Computed values

Crystal	System	Functional	Remark	log10(reaction probability per collision from the gas) at 300 °C, site blocking by the layer ignored
elementary step HCOOH* → COOH* + H* on C<sub>2</sub>H<sub>5</sub>-covered Ru(10-15) with 5.9 preadsorbed C<sub>2</sub>H<sub>5</sub> per nm²	1.35 nm² cell	harmonic transition-state theory on r2SCAN+rVV10//rev-vdW-DF2	the same calculation in rev-vdW-DF2 missed its lab check on clean surfaces' barriers; the layer has a lower arrangement that the search missed; the search may have missed a lower arrangement of the layer; any barrier to entering the layer is left out	-3.3
H<sub>2</sub>O<sub>2</sub>* dissociation to OOH* + H* on O/Mo(110) with 10.7 O atoms/nm²	1.12 nm² cell	harmonic transition-state theory on rev-vdW-DF2	this method missed its lab check on clean surfaces' barriers; the layer has a lower arrangement that the search missed; any barrier to entering the layer is left out; only an estimate, as no saddle converged	-2.6
the reaction Ir(CH2CHCH2)(CO)3* → Ir(CH2CHCH)(CO)3* + H* on Ir(111) precovered with 5.6 CO per nm²	1.61 nm² cell	harmonic transition-state theory on r2SCAN+rVV10//rev-vdW-DF2	the same calculation in rev-vdW-DF2 missed its lab check on clean surfaces' barriers; the barrier may be far too high, as the path may not begin at the reactant's lowest pose; may be too fast, as any rise to the separated fragments isn't counted	0.0